First-principles data

1. trigonal SnHf₄S₆Se₄ [P3m1, No. 156], at 0.5 GPa: r2SCANh computed energy band gap 1.4 eV
2. monoclinic Al₆MoTi [C2/m, No. 12]: revTPSS computed energy band gap 0.0 eV
3. rhombohedral MgCN₂ [R3̄m, No. 166], -1% biaxial strain in the (11-20) plane: SCAN+rVV10 computed energy band gap 4.4 eV
4. hexagonal BiHgBa [P6₃/mmc, No. 194]: PBEsol+D3 computed energy band gap 0.0 eV